With r2SCAN, we obtain for Cu2 Ge2 H1 La2 N1 [P-4m2] a net magnetic moment of 0.00 μB/atom. With r2SCAN, we obtain for H6 Li2 Sn1 [P4_2/mnm] a net magnetic moment of 0.00 μB/atom. Calculations on Be1 Mg2 Te4 Zn1 [I-4] with r²SCAN+rVV10 yield a net magnetic moment of 0.00 μB/atom. Calculations on BaSrSiO4 [Pnma] with r2SCAN yield a net magnetic moment of 0.00 μB/atom.